DFT results

## TiN(100) (clean surface), TiBr4 adsorbed on a full inhibitor layer of butanethiol (bound by BuSH → C4H9S* + ½ H2; 5.6 per nm²), less one molecule per cell,, 1.78 nm² supercell
transition-state theory on optB88-vdW//r²SCAN+rVV10 results
remark: not checked against measurements; the reference layer relaxed to a lower form; with estimated vibrations
common logarithm of k_des in s⁻¹ for the molecularly adsorbed species leaving intact at 250 °C: 12.2

## amorphous HfO2 with 6.7 F per nm², reaction HfCl4 → HfCl3* + Cl* at a full inhibitor layer of aniline (bound by aniline → aniline*; 3.3 per nm²), 1.19 nm² cell
rev-vdW-DF2//r²SCAN+rVV10 results
remark: not checked against measurements; from a constrained structure, not a true saddle; one patch of a glass that a learned potential made; the slab has a lower form; the true top may be higher
activation barrier from the adsorbed state: 0.51 eV

## wurtzite CoO(0001) with 5.7 bridging OH per nm² (a model of cobalt's native oxide), reaction C2H5O* → C2H4 + OH* at a full inhibitor layer of ethanol (bound by EtOH + OH* → C2H5O* + H2O; 5.7 per nm²), 1.40 nm² cell
transition-state theory on r²SCAN+rVV10 results
remark: this method missed its lab check on layers' densities and losses; the initial surface has a lower form; the reference surface relaxed to a lower form; with estimated vibrations
log10(A/s⁻¹) for the forward reaction at 250 °C: 13.5
log10 of the forward rate constant in s⁻¹ at 250 °C: -5.5

## Ru(0001) surface covered by disordered RuO₂ with 3.8 OH/nm² (Ru native-oxide model), reaction Ru(chd)(CO)3 → Ru(chd)(CO)2* + CO (Ru(chd)(CO)3 = tricarbonyl(1,3-cyclohexadiene)ruthenium), A = 1.57 nm², P = 10 Pa
transition-state theory on optB88-vdW//r²SCAN+rVV10 results
remark: r2SCAN+rVV10 missed its lab check on sticking probabilities; a lower, reacted state exists; a structure isn't fully relaxed; its electronic state is in doubt; one patch of a glass that a learned potential made; other bonds change too; with estimated vibrations
Arrhenius Ea of the reaction from the adsorbed state at 250 °C: 0.87 eV
log10 of the rate constant from the adsorbed state in s⁻¹ at 250 °C: 3.6
lg(k_rev/s⁻¹), T = 250 °C: 11.5
log10 of the reactive sticking probability at 250 °C: -5.1

## methylated amorphous SiO2 (a model of SiOCH), with 2.8 Si-CH3 and 1.4 OH per nm², carrying the product of O-H* + Mo(PhEt)2 → O-Mo(PhEt)(PhEt·H)*, H2 adsorbed, A = 1.45 nm², P = 10 Pa
transition-state theory on HSE06-D3(BJ)//r²SCAN+rVV10 results
remark: not checked against measurements; one patch of a glass that a learned potential made; the precursor's own reaction is doubtful; the slab may have a lower form
log10(θ) at adsorption-desorption equilibrium for the intact molecule, 250 °C, reactions ignored: -7.7

## bare Ru(0001), reaction [C3H3N2]* + HfCl4 → Cl* + [C3H3N2]HfCl3* at a full inhibitor layer of imidazole (bound by imidazole → C3H3N2* + ½ H2; 4.4 per nm²), 1.57 nm² cell
r²SCAN+rVV10 results
remark: not checked against measurements; from a constrained structure, not a true saddle; the top may be a constrained point on the way into the layer
transition-state energy relative to the separated reactants: -0.20 eV

## bare Cu(111), reaction C4H7O2* + H2O → nPrCOOH + OH* at a full inhibitor layer of butanoic acid (bound by nPrCOOH → C4H7O2* + ½ H2; 6.1 per nm²), 1.48 nm² cell, gas at 10 Pa
transition-state theory on r²SCAN+rVV10 results
remark: this method missed its lab check on layers' densities and losses; a higher saddle may lie on the way; a lower path may exist; includes a rearrangement of the surface; may be too slow, as its settled product isn't used
log10 of the net rate per site in s⁻¹ at 150 °C, ignoring competing reactions: -4.3
log10 of the net rate per site in s⁻¹ at 250 °C, ignoring competing reactions: -3.0
log10 of the net rate per site in s⁻¹ at 350 °C, ignoring competing reactions: -2.4
log10 of the net rate per site in s⁻¹ at 450 °C, ignoring competing reactions: -1.9

## amorphous Si3N4 with 4.3 NH2 and 4.3 NH per nm², carrying the product of N-H* + Ru(acac)3 → N-Ru(acac)2* + Hacac, reaction Ru(acac)2* + H2 → RuH(acac)* + Hacac, A = 2.33 nm², P = 10 Pa
transition-state theory on HSE06-D3(BJ)//r²SCAN+rVV10 results
remark: not checked against measurements; a higher saddle may lie on the way; an approximate top, which may be no true saddle; its edge-sharing tetrahedra may be unusually reactive; one patch of a glass that a learned potential made; the slab has a lower form
Arrhenius Ea of the reaction from the adsorbed state at 250 °C: 1.15 eV
log10 of the rate constant from the adsorbed state in s⁻¹ at 250 °C: -1.0
lg(k_rev/s⁻¹), T = 250 °C: 7.8
log10 of the reactive sticking probability at 250 °C: -13.7